Computed values

compound, symmetry, theory, result
Ni6GeSi, "P4/mmm, no. 123", DFT-r2SCAN, formation enthalpy -0.30 eV/atom
Mg2Pd3Bi2, R3m, DFT-r2SCAN, lightness (L*) 75; colour parameter a* -4; CIE b* 1; C* value in CIELAB color space 5
Y8AuTe4Se3, "R-3m, no. 166", r2SCAN+rVV10, spectral position of the reflectivity minimum 400 nm; R_min at the reflectivity dip 21 %
Sc5Pd9Si7, "P-6, no. 174", DFT-r2SCAN, average atomic basin volume of scandium from Bader analysis 11.0 Å3; average atomic basin volume of palladium from Bader analysis 19.1 Å3; average atomic basin volume of silicon from Bader analysis 15.3 Å3
1T-SiTe2, -, r2SCAN+rVV10, real part of the dielectric constant at a wavelength of 633 nm 13; imaginary part of the relative permittivity at 633 nm 10
CsRb2Br3, Immm, r2SCAN+rVV10, me*[100] 0.38 m_0; me* along b 0.39 m_0; electron effective mass along the c axis 0.39 m_0
Li2MnIrO6, "C2, no. 5", r2SCAN+U shifted to the HSE06 gap, "calculated onset–gap separation (E_onset − E_gap) 0.17 eV; E_onset (direct absorption, α = 10/μm) 2.39 eV; optical absorption coefficient for vertical transitions at a wavelength of 589 nm 5.0 per μm; ideal PCE at 0.5 μm absorber thickness (direct transitions only) 19.1 %"
Rb4ScSbCl12, P4/mmm, r2SCAN+rVV10 shifted to the HSE06 gap, "zero-frequency electronic refractive index 1.78; high-frequency relative permittivity 3.18; index of refraction n for 589 nm light 1.86; static electronic birefringence 0.018; birefringence Δn at 589 nm 0.037; E_onset (direct absorption, α = 1/μm) 2.43 eV"